{"compound": "PdTe2", "space_group": "P-3m1", "method": "DFT-PBE", "remark": "doubtful", "Fermi-surface average of vF [10⁵ m/s]": 6.310}
{"compound": "L10 PdAu", "space_group": "P4/mmm", "method": "DFT-PBE", "Fermi-surface average of vF [10⁵ m/s]": 5.060}
{"compound": "L11 NiCu", "method": "DFT-PBE", "Fermi-surface average of vF [10⁵ m/s]": 3.401, "maximum spin magnetic moment on a single atom [μB]": 0.168}
{"compound": "CoSe", "space_group": "P63/mmc", "method": "DFT-PBE", "remark": "doubtful", "Fermi-surface average of vF [10⁵ m/s]": 3.163}